We ran r²SCAN on B trapped at a vacancy of V in NV2 (No. 162) (remark: not checked against measurements; the lowest interstitial has a host atom off its site, which may take a high barrier to reach; in the undisturbed crystal it would dissolve less, bind to vacancies more strongly and perhaps move faster) and found that its log10 of the vacancy concentration per host atom required to trap 50% of the B at 100 °C is -4.9, its log10 of the vacancy concentration per host atom required to trap 50% of the B at 400 °C is -3.1 and its log10 of the vacancy concentration per host atom required to trap 50% of the B at 800 °C is -2.3. We ran RPBE on rescaled r²SCAN geometries on B trapped at a vacancy of W in NW (No. 221) (remark: not checked against measurements) and found that its log10 of the vacancy concentration per host atom required to trap 50% of the B at 100 °C is -12.2, its log10 of the vacancy concentration per host atom required to trap 50% of the B at 400 °C is -7.5 and its log10 of the vacancy concentration per host atom required to trap 50% of the B at 800 °C is -5.4.